Calculated properties

the reaction Al(acac)* → Al* + acac* on Rh(100), acac: acetylacetonate by rev-vdW-DF2 (remark: DFT didn't follow the whole path) -> length of the breaking Al-O bond in the transition state 1.79 Å, abs(ν_imag) at the TS, rigid slab 116 cm⁻¹, net atomic Bader charges summed over the adsorbate in the transition state 0.65 e, zero-point energy contribution to the forward activation barrier 0.00 eV